Calculated properties

DFT-HSE06 run on C20H14Br2O2 in P-1 finished: calculated least direct gap = 3.89 eV, calculated band gap with spin-orbit coupling = 3.88 eV
DFT-r2SCAN run on CoMnCaC2 in I-4m2 finished: quadrupole coupling size (Mn) = 52.4 MHz, highest NQR line (Mn) = 15.7 MHz, field gradient Vzz (Co) = 1.54 ×10²¹ V/m², field gradient's asymmetry (Co) = 0.00, quadrupole coupling size (Co) = 15.7 MHz, highest NQR line (Co) = 3.36 MHz
DFT-HSE06 run on C18H10N2S2 in Pmn21 finished: calculated least direct gap = 3.13 eV, calculated band gap with spin-orbit coupling = 3.04 eV
r2SCAN shifted to the HSE06 gap run on CaCeB2O6 in R-3 finished: refractive index at 589 nm (across c) = 1.96, refractive index at 589 nm (along c) = 1.84
DFT-HSE06 run on V2Gd2O7 in C2 finished: sizes of the largest moments within atomic spheres (Gd) = 6.86 μB, sizes of the largest moments within atomic spheres (V) = 0.75 μB
DFT-r2SCAN run on BiGaMg14 in Amm2 finished: nearest neighbours (Mg–Ga) = 3.10 Å, nearest neighbours (Mg–Mg) = 3.12 Å, nearest neighbours (Mg–Bi) = 3.15 Å
r2SCAN+SOC run on C10H16Ag2I4N4 in P-1 finished: valence spin splitting = 0.00 meV, valence spin splitting coefficient α = 0.00 eV Å, conduction spin splitting = 0.00 meV, conduction spin splitting coefficient α = 0.00 eV Å
r2SCAN shifted to the HSE06 gap run on β-WLa2O6 in P212121 finished: refractive index at long wavelengths = 2.14, electronic permittivity = 4.59, refractive index at 589 nm = 2.20, birefringence at long wavelengths = 0.033, birefringence at 589 nm = 0.036, Abbe number = 29